{"compound": "trigonal AlSiCN", "space_group": "P3m1, trigonal", "system": "uniaxially strained by -2.4% along [11-20]", "method": "LDA", "elastic strain energy [meV atom⁻¹]": 7.907, "uniaxial stress σ (positive in tension) [GPa]": -10.47}
{"compound": "monoclinic ordered Mg0.5Zn0.5O", "space_group": "C2/m, monoclinic", "system": "uniaxially strained by -2% along [010]", "method": "MACE-MPA-0+D3(BJ) (machine-learned potential)", "elastic strain energy [meV atom⁻¹]": 3.051, "uniaxial stress σ (positive in tension) [GPa]": -5.093}
{"compound": "HP3-silicon disulfide", "system": "uniaxially strained by -3% along [001]", "method": "r2SCAN", "elastic strain energy [meV atom⁻¹]": 1.633, "uniaxial stress σ (positive in tension) [GPa]": -0.768}
{"compound": "MgCd2O3", "space_group": "P-3m1", "system": "-1.5% biaxial strain in the (0001) plane", "method": "PBEsol", "elastic strain energy [meV atom⁻¹]": 4.295, "avg. in-plane stress (+ = tension) [GPa]": -3.756}
{"compound": "Mo3WO12", "space_group": "P1", "system": "+3% biaxial strain in the (001) plane, other dimensions held", "method": "PET-OMAD-S (machine-learned potential)", "elastic strain energy [meV atom⁻¹]": 6.657, "avg. in-plane stress (+ = tension) [GPa]": 2.718}
{"compound": "trigonal Zn3S2Se", "space_group": "P3m1, trigonal", "system": "+1.5% (0001) biaxial strain", "method": "PET-OMAD-S+D3(BJ) (machine-learned potential)", "elastic strain energy [meV atom⁻¹]": 4.070, "avg. in-plane stress (+ = tension) [GPa]": 2.177}
{"compound": "orthorhombic RbCu2VS4", "space_group": "Ama2, orthorhombic", "system": "shear strain of +6.75% between the [100] and [010] directions", "method": "r2SCAN", "elastic strain energy [meV atom⁻¹]": 1.822, "shear component of the stress tensor [GPa]": 0.394}
{"compound": "r-boron nitride", "system": "uniaxially strained by -2% along [11-20]", "method": "LDA", "elastic strain energy [meV atom⁻¹]": 9.795, "uniaxial stress σ (positive in tension) [GPa]": -18.17}
{"compound": "Ge3Si", "space_group": "Pmma", "system": "+1.5% biaxial strain in the (010) plane", "method": "rVV10", "elastic strain energy [meV atom⁻¹]": 3.943, "avg. in-plane stress (+ = tension) [GPa]": 1.807}
{"compound": "cubic nickel disilicide", "space_group": "Fm-3m, cubic", "system": "uniaxially strained by +2% along [110]", "method": "MACE-MPA-0 (machine-learned potential)", "elastic strain energy [meV atom⁻¹]": 2.275, "uniaxial stress σ (positive in tension) [GPa]": 2.702}
{"compound": "2H-silicon carbide", "space_group": "P6_3mc, hexagonal", "system": "uniaxially strained by +1.2% along [1-100]", "method": "r2SCAN", "elastic strain energy [meV atom⁻¹]": 2.310, "uniaxial stress σ (positive in tension) [GPa]": 6.047}
{"compound": "monoclinic Ga2S2Te", "space_group": "Cc, monoclinic", "system": "uniaxially strained by -3% along [100]", "method": "PBEsol", "elastic strain energy [meV atom⁻¹]": 4.160, "uniaxial stress σ (positive in tension) [GPa]": -1.819}
{"compound": "ilmenite-type NaNbO3", "space_group": "R-3", "system": "-1% biaxial strain in the (0001) plane", "method": "PBEsol", "elastic strain energy [meV atom⁻¹]": 2.307, "avg. in-plane stress (+ = tension) [GPa]": -2.911}
{"compound": "tetragonal Al2Se2Te", "space_group": "I4_1md, tetragonal", "system": "uniaxially strained by -1.5% along [100]", "method": "r2SCAN", "elastic strain energy [meV atom⁻¹]": 1.228, "uniaxial stress σ (positive in tension) [GPa]": -0.902}
{"compound": "tetragonal CsZnTlF4", "space_group": "I4mm, tetragonal", "system": "uniaxially strained by +3% along [001]", "method": "r²SCAN+SOC", "elastic strain energy [meV atom⁻¹]": 1.651, "uniaxial stress σ (positive in tension) [GPa]": 0.922}
{"compound": "trigonal Ga5Al3TeSe7", "space_group": "P3m1, trigonal", "system": "-2.25% (0001) biaxial strain", "method": "rVV10", "elastic strain energy [meV atom⁻¹]": 8.874, "avg. in-plane stress (+ = tension) [GPa]": -2.489}
{"compound": "monoclinic Ac2YTl3Te6", "space_group": "C2/m, monoclinic", "system": "-1% (010) biaxial strain", "method": "MACE-MPA-0 (machine-learned potential)", "elastic strain energy [meV atom⁻¹]": 1.369, "avg. in-plane stress (+ = tension) [GPa]": -0.566}
{"compound": "zinc-blende ZnS", "space_group": "F-43m", "system": "+1% biaxial strain in the (111) plane, other dimensions held", "method": "Stillinger-Weber (force field)", "elastic strain energy [meV atom⁻¹]": 1.987, "avg. in-plane stress (+ = tension) [GPa]": 1.547}
{"compound": "silver", "system": "(111) biaxial strain, ε_∥ = +3%, ε_⊥ = 0", "method": "EAM (force field)", "elastic strain energy [meV atom⁻¹]": 20.97, "avg. in-plane stress (+ = tension) [GPa]": 5.989}
{"compound": "triclinic OsSi4P4", "space_group": "P1, triclinic", "system": "uniaxially strained by -3% along [010]", "method": "r2SCAN", "elastic strain energy [meV atom⁻¹]": 11.26, "uniaxial stress σ (positive in tension) [GPa]": -7.112}
{"compound": "monoclinic NaLiAu2F8", "space_group": "C2/m, monoclinic", "system": "+3.6% (001) biaxial strain", "method": "SevenNet-0 (machine-learned potential)", "elastic strain energy [meV atom⁻¹]": 7.483, "avg. in-plane stress (+ = tension) [GPa]": 2.024}
{"compound": "open-framework silicon (Si24)", "system": "uniaxially strained by -1.6% along [010]", "method": "BEEF-vdW", "elastic strain energy [meV atom⁻¹]": 3.188, "uniaxial stress σ (positive in tension) [GPa]": -2.884}
{"compound": "IrIn2", "space_group": "C2/m", "system": "+3% biaxial strain in the (001) plane", "method": "MACE-MPA-0 (machine-learned potential)", "elastic strain energy [meV atom⁻¹]": 11.34, "avg. in-plane stress (+ = tension) [GPa]": 2.766}
{"compound": "monoclinic CdZn5SSe5", "space_group": "Cm, monoclinic", "system": "shear strain of +1.2% between the [001] and [010] directions", "method": "Stillinger-Weber (force field)", "elastic strain energy [meV atom⁻¹]": 0.330, "shear component of the stress tensor [GPa]": 0.370}
{"compound": "NaGaAs", "space_group": "C2/m", "system": "+3.38% shear strain between [001] and [010]", "method": "r2SCAN", "elastic strain energy [meV atom⁻¹]": 1.122, "shear component of the stress tensor [GPa]": 0.457}
{"compound": "Cd2Zn3Se3Te2", "space_group": "R3m", "system": "+1% biaxial strain in the (11-20) plane, other dimensions held", "method": "PBEsol", "elastic strain energy [meV atom⁻¹]": 1.991, "avg. in-plane stress (+ = tension) [GPa]": 1.169}
{"compound": "rhombohedral ordered Hg0.4Zn0.6S", "space_group": "R3m, rhombohedral", "system": "uniaxially strained by -1% along [11-20]", "method": "r2SCAN", "elastic strain energy [meV atom⁻¹]": 0.444, "uniaxial stress σ (positive in tension) [GPa]": -0.653}
{"compound": "K2ThCu2S4", "space_group": "C2/m", "system": "+1% biaxial strain in the (100) plane", "method": "PBEsol", "elastic strain energy [meV atom⁻¹]": 1.166, "avg. in-plane stress (+ = tension) [GPa]": 0.817}
{"compound": "MgScCu4", "space_group": "F-43m", "system": "+2% uniaxial strain along [111], other dimensions held", "method": "SevenNet-l3i5 (machine-learned potential)", "elastic strain energy [meV atom⁻¹]": 2.895, "uniaxial stress σ (positive in tension) [GPa]": 3.095}
{"compound": "In3Al2AsSb4", "space_group": "R3m", "system": "+2% biaxial strain in the (10-10) plane", "method": "PBEsol", "elastic strain energy [meV atom⁻¹]": 6.554, "avg. in-plane stress (+ = tension) [GPa]": 1.691}
{"compound": "L12 TiIr3", "system": "+1% (001) biaxial strain", "method": "SevenNet-0 (machine-learned potential)", "elastic strain energy [meV atom⁻¹]": 2.016, "avg. in-plane stress (+ = tension) [GPa]": 2.171}
{"compound": "YAgSe2", "space_group": "C2/m", "system": "+1% biaxial strain in the (010) plane", "method": "LDA", "elastic strain energy [meV atom⁻¹]": 1.336, "avg. in-plane stress (+ = tension) [GPa]": 0.825}